Calculated properties

non-crystalline InGaZnO4 formed by cooling at 270 kelvin per picosecond, Zn atom (bonded to 5 O; 2.51 Å from the defect) at interstitial H (charge +1; as a hydroxyl; nearest metals Zn at 2.4 Å, Zn at 2.5 Å, Zn at 2.6 Å, Ga at 2.6 Å and In at 2.6 Å) by r²SCAN (remark: not checked against measurements; a learned potential made the glass; without the cell's charged background, about 0.2 eV higher per unit of positive charge; with the core hole its sign may differ) => initial-state Zn 1s core-level binding energy shift relative to the Zn average in the defect-free film -0.06 eV, change in the atom's initial-state Zn 1s binding energy on introducing the defect 0.29 eV